BiPtSbO6 (P-31c) by r²SCAN -> shear modulus G 65.0 GPa, modulus of elasticity 171 GPa, Poisson ratio (ν) 0.32, density 8.59 g cm⁻³, bulk modulus (K) 147 GPa, elastic anisotropy (universal index) 0.50
tetragonal Y2CuZn (P4/mmm, No. 123) by r²SCAN -> Vzz at the Y nucleus -0.26 ×10²¹ V/m², EFG asymmetry parameter η at the Y site 0.16, Vzz at the Cu nucleus 0.74 ×10²¹ V/m², EFG asymmetry parameter η at the Cu site 0.00, modulus of the copper nuclear quadrupole coupling e²Qq/h 3.94 MHz, highest-frequency Cu NQR line 1.97 MHz
monoclinic C7H5N3S2 (P2_1/c, No. 14) by r2SCAN+rVV10 shifted to the HSE06 gap -> optical absorption edge at 1 μm⁻¹ (direct transitions only) 2.93 eV, calculated energy difference ΔE (absorption onset minus band gap) 0.12 eV, optical absorption edge at 10 μm⁻¹ (direct transitions only) 3.04 eV, linear absorption coefficient (direct transitions, 589 nm) 0.00 per μm, photovoltaic efficiency limit of a 0.5 μm film from direct optical transitions 5.0 %
orthorhombic Zr2TiNiIr2Al3 (Amm2, No. 38) by r²SCAN -> DOS(EF) (with SOC) 0.30 per eV per atom, spin-orbit-corrected cohesive energy E_coh 5.74 eV atom⁻¹